DFT results

formula & system & theory & remark & result \\
\hline
free-standing slab model of the anatase (I41/amd) TiO$_2$ (112) surface containing 6 cation layers & uncapped, lattice free to relax in plane, pre-relaxation areas & r2SCAN+rVV10 & not checked against measurements & average bond length of 2-fold coordinated surface O 1.84 Å; average Bader charge on surface O atoms bonded to 2 cations -1.07 e; average bond length of 3-fold coordinated surface O 1.95 Å; average Bader charge on surface O atoms bonded to 3 cations -1.15 e \\
vacuum-separated ZrO$_2$ (010) slab containing 2 cation layers and constructed from the monoclinic structure (space group P21/c) & clean slab & r2SCAN+rVV10 & not checked against measurements; it may have no barrier to the lower form; only metastable & mean d(M–O_2c) on the higher-E$_{vac}$ face 2.03 Å; average Bader charge of 2-fold cation-coordinated oxygen at the higher-vacuum-level surface -1.27 e; mean d(M–O_3c) on the higher-E$_{vac}$ face 2.17 Å; average Bader charge of 3-fold cation-coordinated oxygen at the higher-vacuum-level surface -1.34 e \\
vacuum-separated HfO$_2$ (101) slab containing 3 cation planes and constructed from the nonpolar orthorhombic structure (space group Pbcn) & indices defined for lattice constants 4.9, 5.7, 5.2 Å, nothing adsorbed & r2SCAN+rVV10 & not checked against measurements; the film left that phase as it relaxed, and what it became depends on the search & average bond length of 2-fold coordinated surface O 2.00 Å; average Bader charge on surface O atoms bonded to 2 cations -1.27 e; average bond length of 3-fold coordinated surface O 2.12 Å; average Bader charge on surface O atoms bonded to 3 cations -1.31 e \\
T-phase (P42/nmc) Hf$_{0.5}$Zr$_{0.5}$O$_2$ (112) film with 5 layers of metal ions and vacuum on both sides & Miller indices referred to a 3.6 × 3.6 × 5.2 Å cell, alternating Hf and Zr planes, clean surface & r2SCAN+rVV10 & not checked against measurements; the film left that phase as it relaxed, and what it became depends on the search & average bond length of 2-fold coordinated surface O 2.03 Å; average Bader charge on surface O atoms bonded to 2 cations -1.25 e; average bond length of 3-fold coordinated surface O 2.12 Å; average Bader charge on surface O atoms bonded to 3 cations -1.31 e \\